alpha-alumina, Ba replacing Al (BaAl), relaxed off-site Ba configuration, -1 charge state by DFT (PBEsol) → distance from Ba to O (the 3 nearest O among the neighbors of Ba and of its starting site) 2.21 Å, stretching force constant between Ba and O (the 3 nearest O among the neighbors of Ba and of its starting site) 14.2 eV/Å², distance from Ba to O (the 4th to 6th nearest O among the neighbors of Ba and of its starting site) 2.58 Å, stretching force constant between Ba and O (the 4th to 6th nearest O among the neighbors of Ba and of its starting site) 3.1 eV/Å²